| compound | space group | functional | volume [Å³/atom] |
|---|---|---|---|
| Pd2Ti | I4/mmm, #139 | r²SCAN | 15 |
| HfCaO3 | R3c, #161 | HSE | 13 |